DFT results

formula; functional; remark; result
amorphous HfLaAlZrON (14.5 at.% Hf, 12.2 at.% La, 9.8 at.% Al, 2.7 at.% Zr, 47.4 at.% O and 13.4 at.% N); r2SCAN+rVV10; a learned potential made the glass; "harmonic specific heat at 500 K 0.388 J g⁻¹ K⁻¹; harmonic specific heat at 600 K 0.401 J g⁻¹ K⁻¹"
amorphous SiBON (29.6 at.% Si, 9.4 at.% B, 36.6 at.% O and 24.4 at.% N); r2SCAN+rVV10; a learned potential made the glass; "harmonic specific heat at 100 K 0.223 J g⁻¹ K⁻¹; harmonic specific heat at 150 K 0.376 J g⁻¹ K⁻¹; harmonic specific heat at 200 K 0.514 J g⁻¹ K⁻¹; harmonic specific heat at 250 K 0.635 J g⁻¹ K⁻¹; harmonic specific heat at 300 K 0.739 J g⁻¹ K⁻¹; harmonic specific heat at 400 K 0.900 J g⁻¹ K⁻¹"
amorphous (Zr0.59Hf0.41)O2; r2SCAN+rVV10; a learned potential made the glass; "harmonic specific heat at 100 K 0.142 J g⁻¹ K⁻¹; harmonic specific heat at 150 K 0.220 J g⁻¹ K⁻¹; harmonic specific heat at 200 K 0.280 J g⁻¹ K⁻¹; harmonic specific heat at 250 K 0.325 J g⁻¹ K⁻¹; harmonic specific heat at 300 K 0.357 J g⁻¹ K⁻¹; harmonic specific heat at 400 K 0.398 J g⁻¹ K⁻¹"
amorphous titanium hafnium tantalum oxide (Hf/(Ti+Hf+Ta) = 0.28, Ta/(Ti+Hf+Ta) = 0.23); r2SCAN+rVV10; a learned potential made the glass; "harmonic specific heat at 500 K 0.460 J g⁻¹ K⁻¹; harmonic specific heat at 600 K 0.477 J g⁻¹ K⁻¹"
amorphous SiBON (32.5 at.% Si, 4.9 at.% B, 43.2 at.% O and 19.4 at.% N); r2SCAN+rVV10; "a learned potential made the glass; the cells have voids"; "harmonic specific heat at 100 K 0.229 J g⁻¹ K⁻¹; harmonic specific heat at 150 K 0.382 J g⁻¹ K⁻¹; harmonic specific heat at 200 K 0.517 J g⁻¹ K⁻¹; harmonic specific heat at 250 K 0.633 J g⁻¹ K⁻¹; harmonic specific heat at 300 K 0.733 J g⁻¹ K⁻¹; harmonic specific heat at 400 K 0.886 J g⁻¹ K⁻¹"
amorphous Sb29Te71; r2SCAN+rVV10; a learned potential made the glass; "harmonic specific heat at 500 K 0.197 J g⁻¹ K⁻¹; harmonic specific heat at 600 K 0.197 J g⁻¹ K⁻¹"
amorphous SiN0.124 (ρ = 2.247 g/cm³); r2SCAN+rVV10; a learned potential made the glass; "harmonic specific heat at 100 K 0.287 J g⁻¹ K⁻¹; harmonic specific heat at 150 K 0.458 J g⁻¹ K⁻¹; harmonic specific heat at 200 K 0.584 J g⁻¹ K⁻¹; harmonic specific heat at 250 K 0.672 J g⁻¹ K⁻¹; harmonic specific heat at 300 K 0.733 J g⁻¹ K⁻¹; harmonic specific heat at 400 K 0.808 J g⁻¹ K⁻¹"
amorphous SiLaBON (21.5 at.% Si, 16 at.% La, 2.4 at.% B, 39.1 at.% O and 21 at.% N); r2SCAN+rVV10; a learned potential made the glass; "harmonic specific heat at 100 K 0.184 J g⁻¹ K⁻¹; harmonic specific heat at 150 K 0.270 J g⁻¹ K⁻¹; harmonic specific heat at 200 K 0.340 J g⁻¹ K⁻¹; harmonic specific heat at 250 K 0.397 J g⁻¹ K⁻¹; harmonic specific heat at 300 K 0.442 J g⁻¹ K⁻¹; harmonic specific heat at 400 K 0.509 J g⁻¹ K⁻¹"
amorphous Ge34Se51Te15; r2SCAN+rVV10; a learned potential made the glass; "harmonic specific heat at 500 K 0.291 J g⁻¹ K⁻¹; harmonic specific heat at 600 K 0.293 J g⁻¹ K⁻¹"
amorphous hafnium lanthanum titanium oxide (La/(Hf+La+Ti) = 0.19, Ti/(Hf+La+Ti) = 0.16); r2SCAN+rVV10; a learned potential made the glass; "harmonic specific heat at 100 K 0.133 J g⁻¹ K⁻¹; harmonic specific heat at 150 K 0.196 J g⁻¹ K⁻¹; harmonic specific heat at 200 K 0.245 J g⁻¹ K⁻¹; harmonic specific heat at 250 K 0.282 J g⁻¹ K⁻¹; harmonic specific heat at 300 K 0.308 J g⁻¹ K⁻¹; harmonic specific heat at 400 K 0.342 J g⁻¹ K⁻¹"
amorphous Si-Zr-O (cation ratio Si:Zr = 91:9); r2SCAN+rVV10; "a learned potential made the glass; the cells have voids"; "harmonic specific heat at 100 K 0.246 J g⁻¹ K⁻¹; harmonic specific heat at 150 K 0.386 J g⁻¹ K⁻¹; harmonic specific heat at 200 K 0.504 J g⁻¹ K⁻¹; harmonic specific heat at 250 K 0.602 J g⁻¹ K⁻¹; harmonic specific heat at 300 K 0.685 J g⁻¹ K⁻¹; harmonic specific heat at 400 K 0.811 J g⁻¹ K⁻¹"
amorphous In30Zn29Sn27Ge14 oxide; r2SCAN+rVV10; a learned potential made the glass; "harmonic specific heat at 100 K 0.183 J g⁻¹ K⁻¹; harmonic specific heat at 150 K 0.265 J g⁻¹ K⁻¹; harmonic specific heat at 200 K 0.327 J g⁻¹ K⁻¹; harmonic specific heat at 250 K 0.374 J g⁻¹ K⁻¹; harmonic specific heat at 300 K 0.407 J g⁻¹ K⁻¹; harmonic specific heat at 400 K 0.451 J g⁻¹ K⁻¹"